Calculated properties

compound	symmetry	system	theory	remark	result
orthorhombic BrCl (bromine chloride)	Cmcm	-	r2SCAN+D3(BJ)	-	lattice parameter along the a axis 6.459 Å; b-axis lattice constant 4.609 Å; c lattice constant 7.700 Å
orthorhombic ordered Sn0.25Si0.25Ge0.5	Pmc2_1	substitutional indium impurity at the tin site (site 2 of 2), on 1 of 8 sublattice sites	DFT-LDA	doubtful: it includes the strain energy of another functional's geometry	substitution energy E_sub 0.28 eV
hexagonal Al5GaSrBa4	P-6m2	neutral missing barium atom (14-fold site), 33-atom supercell	r2SCAN meta-GGA	-	DOS within ~0.4 eV of E_F 0.690 states/eV per atom
monoclinic Ir2Ca3B	C2/c	-	MACE-MPA-0 (machine-learned potential)	-	average volume per atom 22.1 Å^3/atom
rhombohedral HfSc2Mg	R-3m	-	TM	doubtful: it includes the strain energy of another functional's geometry	formation energy from the elements 0.02 eV/atom
monoclinic Zn3Cu2Au4(010) slab	C2/m	film 5.7 angstroms in thickness	r2SCAN meta-GGA	-	specific surface energy 1.25 J m⁻²
rhombohedral InHgPSe	R3m	-	r2SCAN+SOC	-	computed band gap 0.15 eV
CaPtP	Pmc21	(110) surface, 3.8 Å film	PET-OMat-S (machine-learned potential)	-	specific surface energy 0.87 J m⁻²
cubic CuPt7	Fm-3m	substitutional iron impurity at the platinum site (next to 12 Pt), on 1 of 28 sublattice sites	HSE12	-	DOS within ~0.4 eV of E_F 0.472 states/eV per atom; spin polarisation of the electronic states near the Fermi level -16.58 %; largest local spin magnetic moment μ_spin 3.850 μB
trigonal FeMgRb2H6	P-3m1	-	MACE-MPA-0+D3(BJ) (machine-learned potential)	-	G_H 11.09 GPa; VRH Young's modulus 29.27 GPa; elastic stiffness coefficient c11 40.49 GPa; elastic stiffness coefficient c12 20.87 GPa; elastic stiffness coefficient c13 1.33 GPa; elastic stiffness coefficient c33 131.4 GPa
tetragonal Al5Ni2PtCo2	P4mm	neutral platinum-on-cobalt antisite defect (site 2 of 2), 40-atom simulation cell, with respect to the elemental phases	r2SCAN meta-GGA	-	defect formation enthalpy ΔH_f -1.22 eV
tetragonal Sn2Nb2ZrHf(100) slab	I4mm	film 4.0 angstroms in thickness	HSE06 hybrid DFT	-	work function φ 4.01 eV
orthorhombic Co2Cr(001) slab	Cmcm	film 3.9 angstroms in thickness	r2SCAN meta-GGA	doubtful	work function φ 4.73 eV
monoclinic CrAgSrSe3	P2_1/m	substitutional lead impurity at the silver site, on 1 of 4 sublattice sites	r2SCAN+rVV10	-	computed largest energy gap near the Fermi level 0.315 eV; computed HOMO-LUMO gap 0.000 eV
In4P3As	P3m1	-	GGA-PBEsol	-	bulk modulus B_0 64 GPa
tetragonal Pd4As(101) slab	P-42_1c	film 7.6 angstroms in thickness	HSE06 hybrid DFT	-	computed band gap 0.00 eV
rhombohedral NiCo3Ir	R3m	-	r2SCAN meta-GGA	-	elastic stiffness coefficient c13 119.0 GPa; elastic stiffness coefficient c33 422.9 GPa; elastic stiffness coefficient c44 90.50 GPa; largest local spin magnetic moment μ_spin 2.037 μB; Hill-averaged Poisson ratio 0.282; longitudinal wave velocity of the polycrystalline aggregate 5.737 km/s
orthorhombic GaMn2	Fmmm	-	PBEsol+DMFT	-	largest screened d-shell local moment in the paramagnetic phase 3.498 μB; max. d-shell μ_inst 3.653 μB
monoclinic Pd7Cr3(010) slab	C2/m	film 7.7 angstroms in thickness	GGA-PBEsol	not the ground state	total magnetic moment per atom 1.05 μ_B/atom
tetragonal Sr3SiO5 (tristrontium silicate)	P4/ncc	substitutional bismuth impurity at the strontium site (6-fold site), on 1 of 12 sublattice sites	DD-RSH-CAM	-	computed HOMO-LUMO gap 3.170 eV; cell spin magnetic moment 1 μB; largest local spin magnetic moment μ_spin 0.222 μB
orthorhombic Ni3RuSi8	Fmmm	neutral missing silicon atom (site 1 of 2), 24-atom supercell	HSE06 hybrid DFT	-	DOS within ~0.4 eV of E_F 0.225 states/eV per atom
Ti2TaSi6	C222	(001) surface, 19.6 Å film	r2SCAN meta-GGA	-	mean NN distance 2.561 Å; slab thickness between the outermost nuclei 17.53 Å; minimum interatomic distance 2.515 Å
IrIn2O6	Pnnm	(001) surface, 13.1 Å film	r2SCAN meta-GGA	-	work function φ 4.97 eV
monoclinic LaYO3 (lanthanum yttrium oxide)	C2/m	-	HISS	-	θ_D^el 386.9 K